Sn3SeTe2 [P-3m1, no. 164], (0001) biaxial strain, ε = -0.75% | PBE | strain energy per atom: 0.818 meV/atom | mean in-plane stress σ_∥ (positive = tensile): -0.560 GPa
ordered Hf0.75Zr0.25S1.25Se0.75 [Cm, no. 8], (100) biaxial strain, ε = +0.5% | PET-OMat-S+D3(BJ) (machine-learned potential) | strain energy per atom: 0.508 meV/atom | mean in-plane stress σ_∥ (positive = tensile): 0.739 GPa
orthorhombic perovskite BaTiO3, uniaxial [010] strain of +1.5% | rigid-ion Morse (force field) (remark: doubtful) | strain energy per atom: 2.017 meV/atom | axial stress under uniaxial loading (tensile positive): 3.313 GPa
Ti5TaAl2C4 [P3m1, no. 156], +2.4% biaxial strain parallel to (0001), zero out-of-plane strain | PET-OMat-S (machine-learned potential) | strain energy per atom: 18.13 meV/atom | mean in-plane stress σ_∥ (positive = tensile): 9.027 GPa
ordered In0.75Ga0.25Se0.75S0.25 [P3m1, no. 156], +2% biaxial strain parallel to (0001), zero out-of-plane strain | PET-MAD-S 1.6+D3(BJ) (machine-learned potential) | strain energy per atom: 6.602 meV/atom | mean in-plane stress σ_∥ (positive = tensile): 1.845 GPa
TaWSe4 [C2/m, no. 12], (100) biaxial strain, ε = +3% | PBE+D3(BJ) | strain energy per atom: 22.79 meV/atom | mean in-plane stress σ_∥ (positive = tensile): 5.744 GPa
fluorite-type MgF2, uniaxial [110] strain of -2% | rSCAN | strain energy per atom: 0.699 meV/atom | axial stress under uniaxial loading (tensile positive): -1.056 GPa
α-SnO, (001) biaxial strain, ε = +1.5% | PBE+D3(BJ) | strain energy per atom: 3.594 meV/atom | mean in-plane stress σ_∥ (positive = tensile): 2.345 GPa
Ti3V3C2N4 [C2/m, no. 12], (001) biaxial strain, ε = -2.4% | PET-OMat-S (machine-learned potential) | strain energy per atom: 19.91 meV/atom | mean in-plane stress σ_∥ (positive = tensile): -14.65 GPa
SnGeSe2, sheet, +4% biaxial strain in its plane | rev-vdW-DF2 | strain energy per atom: 19.68 meV/atom | average in-plane stress (tensile positive): 1.498 N/m
alpha-Si3N4, (0001) biaxial strain, ε = -2.25% | GFN1-xTB (tight binding) | strain energy per atom: 12.81 meV/atom | mean in-plane stress σ_∥ (positive = tensile): -8.043 GPa
MnCo4Ni3 [P-4m2, no. 115], +1.6% biaxial strain parallel to (100), zero out-of-plane strain | PET-OMat-S (machine-learned potential) | strain energy per atom: 6.317 meV/atom | mean in-plane stress σ_∥ (positive = tensile): 5.674 GPa
alpha′-CoFe, uniaxial [110] strain of -3% | CHGNet 0.3.0 (machine-learned potential) | strain energy per atom: -4.035 meV/atom | axial stress under uniaxial loading (tensile positive): 1.431 GPa
Fe2CoNiB4 [Pm, no. 6], (001) biaxial strain, ε = +1% | PET-OMat-S (machine-learned potential) | strain energy per atom: 2.037 meV/atom | mean in-plane stress σ_∥ (positive = tensile): 4.085 GPa
ordered Ge0.75Si0.25 [P3m1, no. 156], (0001) biaxial strain, ε = -0.75% | PET-OMat-S (machine-learned potential) | strain energy per atom: 1.313 meV/atom | mean in-plane stress σ_∥ (positive = tensile): -1.245 GPa
GaSe, two-dimensional crystal, uniaxially strained by +1.5% along a shortest lattice vector, transverse dimensions unchanged | LDA | strain energy per atom: 1.664 meV/atom | in-plane uniaxial stress (+ tensile, − compressive): 1.169 N/m
trirutile Li2TiF6, (001) biaxial strain, ε = -4.5% | PBE | strain energy per atom: 18.46 meV/atom | mean in-plane stress σ_∥ (positive = tensile): -6.271 GPa
ordered In0.5Ga0.25Al0.25Sb [Pm, no. 6], (100) biaxial strain, ε = +0.8% | PBEsol | strain energy per atom: 0.843 meV/atom | mean in-plane stress σ_∥ (positive = tensile): 0.519 GPa
Ti2Si3C5 [R3m, no. 160], uniaxial [1-100] strain of +0.8% | r2SCAN | strain energy per atom: 0.743 meV/atom | axial stress under uniaxial loading (tensile positive): 2.700 GPa
ordered Cd0.5Hg0.5S0.5Se0.5 [R3m, no. 160], (0001) biaxial strain, ε = -3% | Stillinger-Weber (force field) | strain energy per atom: 17.87 meV/atom | mean in-plane stress σ_∥ (positive = tensile): -3.721 GPa
WMo3SeTe7 [Pm], +0.8% biaxial strain in the (001) plane | rev-vdW-DF2 (remark: doubtful) | strain energy per atom: 1.220 meV/atom
ordered Ga0.5Al0.5Sb [R3m, no. 160], uniaxial [0001] strain of -0.75% | PBEsol | strain energy per atom: 0.494 meV/atom | axial stress under uniaxial loading (tensile positive): -0.691 GPa
akimotoite (MgSiO3), (0001) biaxial strain, ε = +3% | PBEsol | strain energy per atom: 25.11 meV/atom | mean in-plane stress σ_∥ (positive = tensile): 14.93 GPa
Zn3Ga2O6 [R3m, no. 160], +2% biaxial strain parallel to (0001), zero out-of-plane strain | PBE | strain energy per atom: 9.244 meV/atom | mean in-plane stress σ_∥ (positive = tensile): 6.404 GPa
ZrTi3Si4 [Pm], -3.6% uniaxial strain along [100], other dimensions held | PET-OMAD-S (machine-learned potential) | strain energy per atom: 20.11 meV/atom | axial stress under uniaxial loading (tensile positive): -12.18 GPa
beta-NaFeO2-type LiInS2, shear strain of +0.75% between the [100] and [010] directions | MACE-MPA-0 (machine-learned potential) | strain energy per atom: 0.079 meV/atom | shearing stress (τ): 0.143 GPa
MnCo [R-3m], +1% uniaxial strain along [11-20] | MEAM (force field) | strain energy per atom: 0.620 meV/atom | axial stress under uniaxial loading (tensile positive): 1.689 GPa
cubic SrTiO3 [Pm-3m], -0.75% biaxial strain in the (001) plane | r2SCAN | strain energy per atom: 1.786 meV/atom | mean in-plane stress σ_∥ (positive = tensile): -3.075 GPa
LiF2H [R-3m, no. 166], +2% biaxial strain parallel to (0001), zero out-of-plane strain | revPBE+D3(BJ) | strain energy per atom: 1.758 meV/atom | mean in-plane stress σ_∥ (positive = tensile): 1.520 GPa
AgCu5Sn2 [Pm, no. 6], (010) biaxial strain, ε = -1% | PBEsol | strain energy per atom: 1.235 meV/atom | mean in-plane stress σ_∥ (positive = tensile): -1.369 GPa
GeSi5 [C2/m, no. 12], uniaxial [001] strain of -1.5% | Tersoff (force field) | strain energy per atom: 2.408 meV/atom | axial stress under uniaxial loading (tensile positive): -2.515 GPa
Pd4AuAgSn4 [Pm, no. 6], shear strain of +3% between the [100] and [010] directions | MACE-MPA-0 (machine-learned potential) | strain energy per atom: 0.959 meV/atom | shearing stress (τ): 0.513 GPa